First-principles data

Within r2SCAN+rVV10, Zn(C2H5)2/Ru(10-10) (clean surface) (coverage 1.09 per nm², intact) (remark: at best metastable, as a reacted form is lower in r2SCAN+rVV10) is found to have a shortest Zn_ads–Ru_surf bond distance of 2.54 Å, a shortest C_ads–Ru_surf bond distance of 2.34 Å, a largest Δd(Zn-C) on adsorption of 0.178 Å, a largest Δd(C-H) on adsorption of 0.021 Å and a largest change in d(C–C) from the free to the adsorbed molecule of -0.010 Å.